Simulation summary

reaction CCHCHCHC* → CHCHCHC* + C* on Ru/Si-terminated CsCl-type RuSi(110) precovered with 14.4 Si per nm², A = 0.97 nm² by rev-vdW-DF2 (remark: this method missed its lab check on clean surfaces' barriers; the barrier may be too high, as the path starts above the reactants' lowest state; the surface itself rearranges; the layer rearranges into a higher form than its reference, and a lower one may exist) -> TS energy shift, covered minus clean surface, gas-referenced -0.86 eV
antipolar orthorhombic (Pbca) HfO2 with S on 3.12% of the anion sites, no applied stress or strain, modeled with a Hf32O62S2 cell by HSE06 on r2SCAN+rVV10 geometries (remark: not checked against measurements) -> E − E_Pca2_1 -21.9 meV per formula unit
In2O3 (amorphous), In atom (bonded to 4 O; 2.69 Å from the defect) at interstitial H (charge -1; as a hydroxyl; nearest metals In at 2.7 Å, In at 2.8 Å, In at 2.9 Å, In at 3.2 Å and In at 3.7 Å) by r2SCAN (remark: such values missed their lab check, which had only other elements; a learned potential made the glass; metals trap two of the electrons, and in HSE06 such forms are almost never as stable as charge +1) -> nuclear quadrupole interaction constant C_Q(¹¹⁵In) 164 MHz, EFG tensor asymmetry 0.87
CH3CH2I* → C2H5* + I* on Rh(111) with 5.0 × 10¹⁴ I atoms/cm² present beforehand, A = 1.01 nm² by harmonic transition-state theory on optB88-vdW//rev-vdW-DF2 (remark: the same calculation in rev-vdW-DF2 missed its lab check on clean surfaces' barriers) -> log10 of the forward rate coefficient in s⁻¹ at 200 °C 6.4, log10 of the forward rate coefficient in s⁻¹ at 300 °C 7.6, log10 of the forward rate coefficient in s⁻¹ at 400 °C 8.5, log10(k_rev/s⁻¹) at 300 °C, per site at unit coverages 5.2
amorphous phase of Zn2SiO4, reaction Zn-O + H2 → Zn-H + H-O of one molecule with one Zn-O bond, site: one bond selected for low TS energy, length: 3.36 Å, attacked Zn neighbours: 3 O, leaving O neighbours: 1 Si + 2 Zn, angles to the bond at O: 65°, 113°, 139° by r2SCAN on r2SCAN+rVV10 geometries (remark: not checked against measurements; a learned potential made the glass; other bonds change too; the search is unsure in glasses with a metal; counted from a lower form of the glass) -> E(pre-reaction complex) − E(empty glass) − E(free molecule) -0.16 eV
reaction Ir(EtCp)(cod)* → Ir(EtCp)* + cod* on Ir(111) precovered with 1.2 (EtCp) per nm², 1.61 nm² cell, cod: 1,5-cyclooctadiene by harmonic transition-state theory on r2SCAN+rVV10//rev-vdW-DF2 (remark: the same calculation in rev-vdW-DF2 missed its lab check on clean surfaces' barriers; a lower path, on which other bonds change too, may exist; DFT didn't follow the whole path; may be too fast, as any rise to the separated fragments isn't counted) -> log10 of the forward rate coefficient in s⁻¹ at 200 °C -8.8, log10 of the forward rate coefficient in s⁻¹ at 300 °C -4.9, log10 of the forward rate coefficient in s⁻¹ at 400 °C -2.3, base-10 logarithm of the reaction probability per incident gas molecule at 300 °C, if not blocked by the layer -8.8
AlHF2 adsorbed on Al/Ru-terminated RuAl(110) by RPBE//rev-vdW-DF2 (remark: the same calculation in rev-vdW-DF2 missed its lab check on binding energies) -> harmonic free energy of adsorption at 10 Pa and 200 °C -0.82 eV, harmonic free energy of adsorption at 10 Pa and 300 °C -0.57 eV, harmonic free energy of adsorption at 10 Pa and 400 °C -0.31 eV
bare Co(0001), C atom (bonded to O and 2 C, and to Co of the surface) of intact adsorbed acetone, coverage 1.19 per nm² by r2SCAN on r2SCAN+rVV10 geometries -> Bader charge on C in the ground state 0.47 e, Bader charge on C in the core-hole state, including the charge of the hole -0.52 e, number of electrons gained by the adsorbate on core-hole formation from Bader analysis, which overestimates the charge transfer 0.96
amorphous mixed oxide of indium, gallium and zinc in the atomic proportions 2:1:2, In atom (bonded to 6 O; 3.89 Å from the defect) at an O vacancy holding two H (charge 0; as two H on metals; the missing O was bonded to 3 In and 1 Zn; nearest metals In at 2.0 Å, Zn at 2.1 Å, In at 2.2 Å, In at 2.3 Å and Zn at 3.6 Å) by LAK on r2SCAN geometries (remark: such values missed their lab check, which had only other elements; a learned potential made the glass) -> nuclear quadrupole interaction constant C_Q(¹¹⁵In) -310 MHz
Si(001)-2×1 without spectator adsorbates, band of the rock of SiH2 bonded to two Ge (one mode per cell) at the reacting site before the step SiH2* → SiH* + H* (bridging neighbouring atoms of two dimers in one row (Ge and Ge)), simulation cell of 2.4 nm² by rev-vdW-DF2 (remark: not checked against measurements) -> infrared band strength per cell for out-of-plane polarisation 0.5 km/mol
cubic Y2O3 (Ia-3), silicon dopant on an yttrium site, charge +2, spin 1/2, on the Y site with 6 O at a mean 2.28 Å, about C1 symmetry, nucleus: O with 1 Si at 1.68 Å and 3 Y at 2.53 to 2.79 Å, 2.92 Å from the atom with the most spin by r2SCAN on HSE06 geometries (remark: in a test radical the isotropic part was over 25% off the all-electron value) -> ¹⁷O isotropic hyperfine coupling constant -4.28 MHz, A_dip(¹⁷O) (A∥ = A_iso + 2A_dip) -6.35 MHz
gaseous InMe(OH), name: hydroxo(methyl)indium by binary-encounter-Bethe (BEB) theory on G0W0 levels//ωB97X-D3(BJ) (remark: not checked against measurements) -> electron-impact ionisation rate coefficient for Maxwellian electrons at kT = 2 eV 4.6e-16 m³/s, electron-impact ionisation rate coefficient for Maxwellian electrons at kT = 3 eV 2.9e-15 m³/s, electron-impact ionisation rate coefficient for Maxwellian electrons at kT = 5 eV 1.6e-14 m³/s, electron-impact ionisation rate coefficient for Maxwellian electrons at kT = 10 eV 7.3e-14 m³/s
Ga3AlP4 (P-43m), interstitial Na, an ordered alloy, with the pure elements as reservoirs by HSE06 (remark: a lower state may be missing; not checked against measurements) -> formation energy for EF in the middle of the band gap 1.35 eV, preferred defect charge q with the electron chemical potential at mid-gap 1 e, formation energy at the VBM for charge state +1 0.20 eV
cubic GaAs, vacancy-silicon pair (V_{As}–Si_{Ga}), charge +1, spin 1/2, about Cs symmetry, nucleus: Si with 3 As at 2.39 Å, part of the defect and with the most spin by DD-PBE0 on HSE06 geometries (remark: this charge is never the stable one) -> ∫(ρ↑ − ρ↓) dV over the atom's Voronoi cell 0.392 electrons
Na atom dissolved interstitially in amorphous HfAl2O5, midgap Fermi level by r2SCAN (remark: not checked against measurements; a learned potential made the glass) -> energetically favored charge state 1 e
[Cd(H3SiO4)(OH)(H2O)4] in water, distorted octahedral, singlet, ligand bound by 1 O, protonated at O ×3; ligand, in any protonation state: silicate by ωB97M-V/SMD//B3LYP-D4 with no outer waters -> highest occupied molecular orbital (HOMO) energy -10.029 eV, ε_LUMO (orbital may be diffuse) 0.361 eV, solvation free energy (continuum model) -236.9 kJ mol⁻¹, dipole moment 18.31 D
amorphous gallium-zinc oxide (1:1 Ga:Zn), O atom (bonded to 2 Ga and 1 Zn; 3.69 Å from the defect) at interstitial H (charge -1; as H on metal; nearest metals Zn at 1.7 Å, Zn at 1.8 Å, Zn at 2.3 Å, Zn at 2.4 Å and Zn at 2.7 Å) by LAK on r2SCAN geometries (remark: such values missed their lab check; a learned potential made the glass; usually not the lowest form at this charge; includes a lasting rearrangement of the glass) -> nuclear quadrupole coupling constant C_Q of ¹⁷O 5.07 MHz
amorphous mixed oxide of indium, gallium and zinc in the atomic proportions 1:3:6, O atom (bonded to 1 In and 3 Zn; 2.93 Å from the defect) at interstitial H (charge +1; as a hydroxyl; nearest metals Ga at 2.4 Å, Ga at 2.5 Å, Zn at 2.8 Å, In at 3.4 Å and Zn at 3.5 Å) by r2SCAN (remark: not checked against measurements; a learned potential made the glass; without the cell's charged background, about 0.2 eV higher per unit of positive charge; with the core hole its sign may differ) -> initial-state O 1s binding energy relative to the average for oxygen in the defect-free film -0.07 eV, initial-state oxygen 1s core-electron binding energy minus that of the same atom without the defect 0.23 eV
amorphous In-Zn oxide (In:Zn = 1:1), In atom (bonded to 6 O; 2.49 Å from the defect) at interstitial H (charge -1; as a hydroxyl; nearest metals In at 2.5 Å, In at 2.7 Å, In at 2.8 Å, In at 2.8 Å and In at 3.1 Å) by HSE06 on r2SCAN geometries (remark: such values missed their lab check, which had only other elements; a learned potential made the glass; it may ionize in a larger cell; metals trap two of the electrons, and in HSE06 such forms are almost never as stable as charge +1) -> nuclear quadrupole interaction constant C_Q(¹¹⁵In) 199 MHz
protonolysis reaction ZrF4 + (CH3)2NNH2 → Zr(CH3N(CH3)NH)F3 + HF in the gas phase by r2SCAN-D4//ωB97X-D3(BJ) (remark: the same calculation in ωB97M-V missed its lab check on transition metals' reaction enthalpies) -> enthalpy change from reactants to products at 298 K 56.5 kJ mol⁻¹
amorphous indium-gallium oxide (1:1 In:Ga), O atom (bonded to 1 In and 2 Ga; 2.94 Å from the defect) at an O vacancy holding two H (charge 0; as two H on metals; the missing O was bonded to 2 In and 1 Ga; nearest metals Ga at 1.7 Å, In at 2.2 Å, In at 2.2 Å, In at 3.6 Å and Ga at 3.7 Å) by r2SCAN (remark: not checked against measurements; a learned potential made the glass; with the core hole its sign may differ) -> initial-state O 1s binding energy relative to the average for oxygen in the defect-free film 0.41 eV, initial-state oxygen 1s core-electron binding energy minus that of the same atom without the defect 0.06 eV
AlH(CH3)2I* → Al(CH3)2I* + H* on Al/Cu-terminated η2-CuAl(001) (axes b < c < a) by harmonic transition-state theory on optB88-vdW//rev-vdW-DF2 (remark: the same calculation in rev-vdW-DF2 missed its lab check on barriers; the barrier may be too low, as DFT didn't follow the whole path) -> log10 of the forward rate coefficient in s⁻¹ at 200 °C 2.1, log10 of the forward rate coefficient in s⁻¹ at 300 °C 3.8, log10 of the forward rate coefficient in s⁻¹ at 400 °C 5.1, log10(k_rev/s⁻¹) at 300 °C, per site at unit coverages 4.7
hydroxylated (-111) surface of monoclinic HfO2, bearing 2.3 terminal and 2.3 bridging OH groups per square nanometre, reaction O-H* + Ga(NMe2)3 → O-Ga(NMe2)2* + HNMe2 (first ligand exchange), surface supercell of 1.31 nm² by transition-state theory on ωB97M-V//r2SCAN+rVV10 (remark: r2SCAN+rVV10 missed its lab check on barriers; the reference surface relaxed to a lower form; the surface rearranged as it relaxed) -> base-10 logarithm of the rate constant (s⁻¹) at 100 °C, with the adsorbed state as the initial state 6.1, base-10 logarithm of the rate constant (s⁻¹) at 200 °C, with the adsorbed state as the initial state 7.7, base-10 logarithm of the rate constant (s⁻¹) at 300 °C, with the adsorbed state as the initial state 8.7, base-10 logarithm of the rate constant (s⁻¹) at 400 °C, with the adsorbed state as the initial state 9.4
hafnon (HfSiO4), interstitial tantalum by r2SCAN with HSE06 band edges (remark: a lower state may be missing; an unsure finite-size correction; such peaks were too low in GaN) -> PL peak position for radiative hole capture by the +2 charge state 2.61 eV